Computed values

When the (010) surface of ScZr2In3 in Cmmm (13.3 Å film) is calculated with PET-OMat-S (machine-learned potential), the surface energy is 1.21 J/m². When the neutral V$_{\mathrm{P}}$ defect (site 1 of 2) in P$_{3}$SeY$_{4}$ in I4/mmm (32-atom host supercell) is calculated with hybrid DFT (HSE06), the density of states within about 0.4 eV of the Fermi level is 0.220 states/eV per atom. When a thin film exposing the (110) face of Nb$_{2}$RuTe$_{4}$ (~11 Å thick, indexed on the ordered crystal's axes, outermost Te replaced by Se) is calculated with DFT (r2SCAN), the work function is 4.76 eV. When a neutral Te vacancy (site 7 of 7) in Mg2CdHg4Te7 in Cm (42-atom cell, from the pure elements) is calculated with hybrid DFT (HSE06) (remark: doubtful: it includes the strain energy of another functional's geometry), the formation energy is 3.66 eV. We ran DFT (r2SCAN) on a C$_{2}$NiSc(100) slab in P4/nmm (film thickness 6.7 Å) and found that its mean distance to the nearest neighbour is 1.732 Å, its distance between the film's outermost nuclei is 5.017 Å and its shortest distance between two atoms is 1.316 Å. When Bi$_{4}$Sb$_{2}$Se$_{4}$Te$_{5}$ in Cm is calculated with rVV10, the shear modulus (Hill average) is 18.90 GPa, the Young's modulus (Hill average) is 47.74 GPa and the Poisson's ratio (Hill average) is 0.263. When a Ba$_{2}$CaSr(11$\bar{2}$0) slab in R3m (film thickness 8.3 Å) is calculated with DFT (r2SCAN), the work function is 2.40 eV. When rutile VO2 in P42/mnm is calculated with DFT-PBEsol, the density of states within about 0.4 eV of the Fermi level is 0.541 states/eV per atom, the spin polarisation near the Fermi level is 69.67 % and the largest spin moment on one atom is 0.862 μB. When a sheet of NbCr2Se6 in C2/m (1 layer) is calculated with DFT (r2SCAN), the computed band gap is 0.00 eV. When the (110) surface of Ba2MgBi2 in Cmc21 (4.8 Å film) is calculated with hybrid DFT (HSE06), the computed smallest direct gap is 1.394 eV. We ran DFT (r2SCAN) on the In$_{\mathrm{Al}}$ defect in AlSnV$_{6}$ in Pm$\bar{3}$ (1 out of 4) and found that its lattice constant a is 4.885 Å, its mean distance from the doped site to its 12 nearest neighbours is 2.831 Å and its change in volume per atom is 1.482 %. When the (001) surface of Hf2Pt3 in I4/mmm (14.6 Å film) is calculated with DFT-PBEsol (remark: doubtful), the density of states within about 0.2 eV of the Fermi level is 0.823 states/eV per atom. When the neutral V$_{\mathrm{Al}}$ defect in Al$_{2}$AsIn$_{3}$Sb$_{4}$ in C2 (30-atom host supercell) is calculated with hybrid DFT (HSE06), the computed widest gap near the Fermi level is 0.732 eV and the computed gap between filled and empty levels is 0.000 eV. We ran BLYP+D3 on BiSbSeTe2 in P2/m (remark: doubtful: it includes the strain energy of another functional's geometry) and found that its formation energy is -0.22 eV per atom. We ran DFT-PBEsol on a thin film exposing the (111) face of GaTi$_{3}$ (approximately 9 Å thick, with Al on the outermost Ga sites) and found that its magnetic moment is 0.26 μB per atom. We ran PET-OMAD-S (machine-learned potential) on AgBiCl$_{6}$Rb$_{2}$ in I4/m (remark: without LO-TO splitting) and found that its highest zone-center phonon is 266 cm⁻¹. We ran DFT (LDA) on Sc4FeCoSi2Ge2 in Cm and found that its density of states within about 0.4 eV of the Fermi level is 0.674 states/eV per atom. We ran hybrid DFT (HSE06) on a CuSbYb(11$\bar{2}$0) slab in P6$_{3}$mc (film thickness 4.5 Å) (remark: doubtful: this k-mesh is coarse for a metal; 4f levels left out) and found that its ionization energy is 4.15 eV. We ran hybrid DFT (HSE06) on a neutral Zn vacancy in Mg3Y3IrZn2 in P31m (27-atom cell) and found that its density of states within about 0.4 eV of the Fermi level is 0.701 states/eV per atom. When In substituting for Au in L12 AuCu3 in Pm-3m (1 in 8) is calculated with DFT (r2SCAN) (remark: doubtful), the substitution energy is 0.40 eV. When B$_{2}$CNdRh$_{2}$ in I4/mmm is calculated with DFT-PBEsol, the density of states within about 0.2 eV of the Fermi level is 1.417 states/eV per atom, the spin polarisation near the Fermi level is 74.85 % and the largest spin moment on one atom is 2.993 μB. When the As$_{\mathrm{S}}$ defect in a sheet of PSYZn (1 out of 8) is calculated with hybrid DFT (HSE06), the computed widest gap near the Fermi level is 0.724 eV, the computed gap between filled and empty levels is 0.711 eV, the net spin moment of the cell is 1 μB and the largest spin moment on one atom is 0.495 μB. When the Sb$_{\mathrm{Se}}$ defect (site 3 of 4) in wurtz-kesterite GeLi$_{2}$Se$_{4}$Zn (1 out of 16) is calculated with DFT (r2SCAN), the net spin moment of the cell is 1 μB and the largest spin moment on one atom is 0.337 μB. When the neutral v$_{\mathrm{Cr}}$ defect (next to 8 V) in Cr$_{5}$V$_{3}$ in P4/mmm (32-atom host supercell) is calculated with hybrid DFT (HSE06), the density of states within about 0.4 eV of the Fermi level is 0.538 states/eV per atom. When the neutral Nb$_{\mathrm{Ru}}$ defect in NbRu$_{2}$Ta$_{2}$W in Cmmm (vs. pure elements, 24 atoms/cell) is calculated with rMS-RPBEl (remark: doubtful: it includes the strain energy of another functional's geometry), the formation energy is -0.01 eV. When Hf2Mn3Ga in P63/mmc is calculated with hybrid DFT (HSE06), the computed band gap is 0.00 eV. We ran SevenNet-l3i5 (machine-learned potential) on an AlCoNiTa(110) slab in F$\bar{4}$3m (film thickness 4.2 Å) and found that its surface energy is 1.60 J/m². We ran DFT (r2SCAN) on a CaCoH$_{6}$Na(110) slab in F$\bar{4}$3m (film thickness 7.3 Å) and found that its computed band gap is 2.37 eV. We ran DFT (r2SCAN) on a NiPTa(010) slab in Pnma (film thickness 7.1 Å) and found that its mean distance to the nearest neighbour is 2.323 Å, its distance between the film's outermost nuclei is 5.549 Å and its shortest distance between two atoms is 2.196 Å. We ran DFT (LDA) on F$_{2}$O$_{6}$P$_{2}$Ti in P$\bar{3}$m1 (remark: doubtful) and found that its electron effective mass is 1.30 electron masses. When Ga substituting for Ge (site 1 of 3) in La2Pd3AgGe4 in C222 (1 in 12) is calculated with hybrid DFT (HSE06), the substitution energy is -0.19 eV. When the (10-10) surface of TiPd7Cu4 in P-3m1 (7.4 Å film) is calculated with DFT (LDA) (remark: doubtful: it includes the strain energy of another functional's geometry), the surface energy is 2.00 J/m².